First-principles data

formula & system & theory & remark & ¹⁷O NMR quadrupolar coupling parameter C_Q [MHz] & quadrupolar asymmetry \\
\hline
a-InGaZnO$_{4}$ (low density, 5.53 g/cc) & O atom (of a hydroxyl; neighbours Ga at 1.94 Å (which has 5 O), In at 2.22 Å (6 O), In at 2.53 Å (6 O); H at 0.999 Å; 1.0 Å from the defect) at interstitial H (charge -1; as a hydroxyl; nearest metals In at 2.5 Å, Ga at 2.6 Å, In at 2.8 Å, In at 2.8 Å and Zn at 2.9 Å) & HSE06 on r2SCAN geometries & such values missed their lab check; a learned potential made the glass; it may ionize in a larger cell; metals trap two of the electrons, and in HSE06 such forms are almost never as stable as charge +1 & -4.82 & 0.52 \\